Calculated properties

SevenNet-l3i5 (machine-learned potential) predicts that triclinic Zn2CdMgO4 (P1) (P1 order with 60% unlike pairs) has a ΔE relative to the Cm configuration of -10.12 meV per atom.
DFT-PBE gives orthorhombic MoHfSi2 (Pmm2) (remark: doubtful: it includes the strain energy of another functional's geometry) an E_f of -0.3 eV per atom.
PW91 gives tetragonal Zn2MnLa (P4/mmm) (spins alternating (100) planes) (remark: doubtful: it includes the strain energy of another functional's geometry) a ΔE vs. FM start of 67.69 meV per Mn atom.
AM05 predicts that orthorhombic WGe2SiO8 (Immm) has a density of electronic states g(E) within roughly 0.4 eV on either side of the Fermi level of 0.238 states/eV per atom.
vdW-DF-cx predicts that hexagonal PbMnNb (P-62m) (on the lattice of NbMnGe) has a density of electronic states g(E) within roughly 0.2 eV on either side of the Fermi level of 0.655 states/eV per atom, a spin polarization ratio near the Fermi energy of 39.42 % and a largest atomic spin magnetic moment of 0.766 μ_B.
HSE06@PBE gives tetragonal ordered Cd0.5Hg0.5Cl2 (P-4m2) a calculated smallest direct gap of 3.195 eV.
DFT-PBE predicts that trigonal ZnBeO2 (P3m1) (-1.5% uniaxial strain along [1-100]) has a unit cell dimension a of 2.943 Å, a c lattice constant of 5.024 Å, a crystal density of 4.639 g/cm³, an average distance from each atom to its closest neighbor of 1.724 Å, a minimum distance from Zn to its nearest neighbors of 1.943 Å and a longest center-to-vertex distance in the Zn coordination polyhedron of 1.969 Å.
PBE+D3(BJ) predicts that tetragonal Hg2CaSb2 (I4/mmm) has a crystal density of 7.950 g/cm³, an average distance from each atom to its closest neighbor of 2.978 Å, a unit cell dimension a of 4.195 Å and a mean first-shell distance at the Sb site of 2.835 Å.
DFT-PBEsol predicts that rhombohedral Re3O4 (R-3m) (at 3 GPa) has a density of electronic states g(E) within roughly 0.4 eV on either side of the Fermi level of 0.449 states/eV per atom.
DFT-PBE predicts that monoclinic Ga4P2AsSb (Cm) has a Hill shear modulus of 40.93 GPa, an isotropic Young's modulus in the Voigt–Reuss–Hill (VRH) scheme of 100.6 GPa, a Poisson's ratio (Hill) of 0.229, a Vickers hardness (empirical model) of 6.180 GPa, a longitudinal sound speed in the polycrystalline material of 4.968 km/s and a transverse wave speed c_T in a polycrystalline solid of 2.945 km/s.
SCAN gives hexagonal CuBaP (P6_3/mmc) (at 1 GPa) a density of electronic states g(E) within roughly 0.2 eV on either side of the Fermi level of 0.115 states/eV per atom.
HSE06@PBE gives monoclinic ordered Ta1.5Nb0.5O5 (Pm) (+1% uniaxial strain along [001]) a calculated smallest direct gap of 4.346 eV.